Computed values

Task: estimate the r2SCAN on HSE06 geometries result for the In_Si-V_Si associate in Si-I (charge 0, spin 1/2, about C2h symmetry, nucleus: Si with 4 Si at 2.36 to 2.38 Å, 3.93 Å from the atom with the most spin, mean of 2 alike) (remark: sensitive to the k-mesh).
Answer: atomic spin population (Voronoi partitioning) 0.014 electrons